Computed values

1. Li$_3$La$_3$InSi$_2$ (P$\bar{6}$2m): r2SCAN meta-GGA nearest neighbours (Li–In) 2.93 Å, nearest neighbours (Li–Si) 2.93 Å, nearest neighbours (La–Si) 3.16 Å
2. AcMo$_2$O$_7$F (P2/c): r2SCAN meta-GGA nearest neighbours (Mo–O) 1.69 Å, nearest neighbours (Ac–F) 2.37 Å
3. SrAgAs (I4$_1$md): r2SCAN+rVV10 nearest neighbours (Ag–As) 2.56 Å, nearest neighbours (Sr–As) 3.36 Å
4. MnHfO$_4$ (P2/c): r2SCAN+U nearest neighbours (Mn–O) 1.85 Å, nearest neighbours (Hf–O) 2.05 Å